DFT results

## tungsten silicide (I4/mmm), randomly located silicon vacancy defects (V_Si), 5.8 defects per 100 lattice sites, i.e. 9% of the Si sublattice
DFT (PBEsol) results
typical W–W nearest-neighbor distance: 3.13 angstrom
typical interatomic distance from tungsten to the closest silicon atom: 2.56 angstrom
typical Si–Si nearest-neighbor distance: 2.57 angstrom